Calculations on an O atom (bonded to 3 Ga; 2.87 Å from the defect) at interstitial H (charge -1; as a hydroxyl; nearest metals Ga at 2.4 Å, Ga at 2.5 Å, Ga at 2.8 Å, Ga at 3.0 Å and Ga at 3.2 Å) in amorphous GaZnO_x (Ga/Zn = 5/1) with r2SCAN meta-GGA (remark: such values missed their lab check; a learned potential made the glass; metals trap two of the electrons; includes a lasting rearrangement of the glass) yield a ¹⁷O C_Q of 5.71 MHz and a quadrupole asymmetry parameter η of 0.24.